Calculated properties

1. C$_{5}$Ta$_{2}$W$_{3}$ in No. 187: DFT-r2SCAN density of states within about 0.2 eV of the Fermi level 0.407 states/eV per atom
2. K$_{2}$Na$_{2}$Te$_{4}$Ti in No. 21, +2% biaxial strain in the (100) plane: HISS volume 43 Å³ per atom
3. LaO$_{4}$Y in No. 1, +4.5% biaxial strain in the (010) plane: PBEsol0 calculated band gap 5.0 eV
4. CuNbNi$_{6}$ in No. 65, at 4 GPa: PET-OMat-S (machine-learned potential) (remark: without LO-TO splitting) highest zone-center phonon 282 cm⁻¹
5. Ag$_{4}$CsKRb$_{2}$S$_{4}$ in No. 12, -1% biaxial strain in the (100) plane: DFT-HSE06 calculated smallest direct gap 1.317 eV, energy relative to the unstrained cell 1.850 meV/atom, mean in-plane stress, positive in tension -1.085 GPa
6. monoclinic Cu$_{2}$GeS$_{3}$, +1.6% uniaxial strain along [001]: DFT-r2SCAN energy relative to the unstrained cell 1.383 meV/atom, uniaxial stress, positive in tension 1.520 GPa
7. Al$_{3}$Cu$_{2}$PtRh$_{2}$ in No. 35: DFT-PBEsol lowest optical phonon at the zone centre (negative if imaginary) 66.86 cm⁻¹, electron-phonon coupling constant λ 0.386, electrons' mean free path at 300 K 7.394 nm
8. wurtzite TeZn, +2.4% biaxial strain in the (10-10) plane, other dimensions held: vdW-DF3-opt1 energy relative to the unstrained cell 9.391 meV/atom, mean in-plane stress, positive in tension 2.561 GPa
9. NiRhY in No. 187: MACE-MPA-0 (machine-learned potential) (remark: without LO-TO splitting) highest zone-center phonon 235 cm⁻¹
10. AuSb in No. 11: PET-OMat-S (machine-learned potential) lowest optical phonon at the zone centre (negative if imaginary) 27.80 cm⁻¹
11. Be$_{2}$CaP$_{2}$ in No. 164, on the lattice of SrBe2P2: DFT-HSE06 calculated band gap 1.6 eV
12. Ag2HgGeTe2Se2 in C2: DFT-r2SCAN mean distance from Te to its 4 nearest neighbours 2.755 Å
13. W3Zn2CdIn6 in Fmmm: HSE12 calculated band gap 0.0 eV
14. AlB$_{2}$InN$_{4}$ in No. 6, on the lattice of GaAlB2N4: G0W0+BSE refractive index at 589 nm with excitons 2.285
15. Li$_{2}$S$_{3}$SeTa$_{2}$ in No. 156, -1.5% uniaxial strain along [1-100]: DFT-PBEsol energy relative to the unstrained cell 2.112 meV/atom, uniaxial stress, positive in tension -2.873 GPa
16. N$_{3}$TaTi$_{2}$ in No. 186, on the lattice of TaW2N3: vdW-DF-cx calculated band gap 0.0 eV